hexagonal germanium monosulfide (GeS) [P63mc] was studied in HSEsol, where its calculated band gap equals 2.6 eV. Measurements on GeS (Pnma) find a band gap of 1.8 eV (300 K).
tetragonal zinc metaborate (ZnB2O4) [I-4] (temperature: 300, grain: 20, mass of: Zn, mass: 24.3) was studied in Boltzmann equation in the hybrid HSE06, with Zn's mass set to 24.3, where its average lattice thermal conductivity at 300 K for a grain size of 20 nm (BTE, HSE06, atomic mass of one element changed) equals 9.75 W/m·K.
Within r²SCAN+U, monoclinic K2Ni2O3 [P21/c] is found to have a net spin moment of 0.0 Bohr magnetons per atom.
ScMg3Al4B16 [P6/mmm] (spin-orbit: if heavy) was studied in r2SCAN, where its ρph(300 K) along the best-conducting direction (r2SCAN, SOC-corrected where applicable) equals 6.15 μΩ·cm, its ratio of worst-direction to best-direction resistivity in r2SCAN, after any SOC correction equals 1.13, its ρph(77 K) from Ziman's resistivity formula equals 0.19 μΩ·cm, its (1/ρ)(dρ/dT) of the phonon-limited resistivity at 300 K in r2SCAN with any SOC correction equals 0.584 % per K, its Drude relaxation time at 300 K (r2SCAN, with any spin-orbit correction) equals 38.5 fs and its plasma frequency (r2SCAN, with any SOC correction) equals 4.46 eV.
rhombohedral ScTiN2 [R-3m] (wavelength: 633, thickness: 10) was studied in r²SCAN, for the best-conducting or the mean polarisation, where its lowest plasmon energy for the electric field along the most conductive direction or averaged over directions equals 1.98 eV.
Within r2SCAN, orthorhombic V2Mo2Fe2Si5 [Ibam] is found to have a modulus of rigidity of 119 GPa and a tensile modulus of 299 GPa.
trigonal Mo2AsTe4 [P-3m1] (temperature: 300) was studied in HSE06+D3, where its HSE06-BTE ratio of four-phonon to total scattering for heat-conducting modes at T = 300 K equals 6.4 % and its phonon MFP at 50% of cumulative κL at 300 K from the HSE06 Boltzmann transport equation equals 78.4 nm.
Within r2SCAN, alpha-Y2TiO5 is found to have a net spin moment of 0.0 Bohr magnetons per atom.
Within r2SCAN, Cr2RuB12 [Pnnm] is found to have a reflectivity at 58.4 nm (TDDFT) of 36.5 %, a reflectivity at 30.4 nm (TDDFT) of 1.07 %, a 1/α at 58.4 nm (TDDFT) of 6.4 nm and a 1/α at 30.4 nm (TDDFT) of 34.5 nm.
hexagonal Ti3Cr2Ge3 [P63/mcm] was studied in PBEsol, where its formation energy from the elements equals -0.5 eV/atom.
triclinic GeNbCl5F3 [P-1] was studied in G0W0 from r²SCAN, before the exciton, where its one-shot GW bandgap before subtracting the exciton binding energy equals 4.34 eV.
Within r2SCAN, rhombohedral Sc2VB4N [R-3m] (spin-orbit: if heavy) is found to have an electrical resistivity of a square nanowire 8 nm wide at 300 K (r2SCAN, with any SOC correction) of 26.6 μΩ·cm.
Within an optimally tuned hybrid with spin-orbit coupling, Ba2GeSb4S10 [P42/mbc] is found to have a calculated band gap of 2.1 eV.
The (100) surface of LiGa2Al3O8 [P4332] was studied in r2SCAN, where its surface energy per unit area equals 1.7 J/m2.
Within HSE06, monoclinic CsNb3O8 [P21/m] is found to have a volume of 18 Å3/atom.
Within r2SCAN, rhombohedral MgHf2TiN4 [R-3m] is found to have a K0 of 230 GPa.
tetragonal Ba3SrNiO5 [P4/nmm] was studied in r²SCAN+U, where its formation energy from the elements equals -2.5 eV/atom.
Within PBEsol, FeCoPd2 [P4/mmm] is found to have a smallest principal value of the phonon-limited resistivity tensor at 300 K of 2.61 μΩ·cm, a mean spin polarisation of the phonon-limited current of 92 %, an abs(mean current spin polarization), e–ph scattering only of 92 % and a maximum current spin polarization in any direction (electron–phonon scattering only) of 95 %.
tetragonal Ni4Be2Si [I4/mmm] was studied in r²SCAN, with independent particles, where its k (film, λ = 365 nm) equals 2.11 and its film RI at 365 nm equals 1.92.
Within r2SCAN, hexagonal tantalum nitride (TaN) [P-62m] is found to have a formation energy from the elements of -1.4 eV/atom. In experiments on TaN (phase not stated), the formation enthalpy is -252.3 kJ/mol, or -1.307 eV/atom (298 K).
Lu3Se2S2 [C2/m] was studied in r²SCAN+rVV10, where its formation energy from the elements equals -2.2 eV/atom.
A (001)-oriented surface of tetragonal Sr5Ru2O9 [I4/mmm] was studied in r2SCAN, where its surface energy per unit area equals 0.8 J/m2.
Within r2SCAN, cubic Cs4SnO4 [P-43n] is found to have a density of 5.24 g/cm^3, a decomposition energy (negative if stable) of 31 meV per atom and a cohesive energy per atom of 3.52 eV/atom.
Within r²SCAN+rVV10, rhombohedral Ca3MgTe2Br4 [R3m] is found to have a volume of 31 Å3/atom.
half-Heusler FeTiTe (temperature: 300, bands: hse06, carriers: holes, doping: 19) was studied in perturbation theory (r²SCAN), where its AMSET input high-frequency relative permittivity equals 19.2.
Within HSE06, orthorhombic LaSc2IrTe6 [Cmc21] is found to have a volume of 33 Å3/atom.
AlO(OH) [R3m] was studied in r2SCAN, where its maximum thickness-mode coupling k_t² for longitudinal bulk acoustic waves equals 44.1 %, its maximum longitudinal piezoelectric strain coefficient equals 15.0 pC/N, its maximum longitudinal piezoelectric stress coefficient equals 3.56 C/m², its max. clamped-film piezoelectric constant e31,f equals 0.68 C/m², its maximum piezoelectric voltage constant g33 equals 121.6 mV m/N and its largest ratio of the squared effective piezoelectric coefficient e31,f to the absolute permittivity equals 6.0 GPa.
Within r2SCAN, a (2-1-13)-oriented surface of rhombohedral FeCoSi2 [R3] is found to have a surface energy per unit area of 2.4 J/m2.
orthorhombic MnIrO4 [Cmmm] was studied in r2SCAN, where its highest magnetic moment on any atom equals 2.71 Bohr magnetons, its spontaneous magnetization equals 0.40 T, its magnitude of the spin polarisation P at the Fermi energy equals 65 % and its min(E_non-FM) − EFM equals 17 meV per magnetic atom.
Within r²SCAN+rVV10, rhombohedral CsPbSb [R-3m] is found to have a volume of 42 Å3/atom.
Within HSE06, monoclinic NaTl2AgMo9Se11 [Cc] is found to have a formation energy from the elements of -0.6 eV/atom.
Within r2SCAN, hexagonal CaAg3 [P63/mmc] is found to have a K0 of 53 GPa.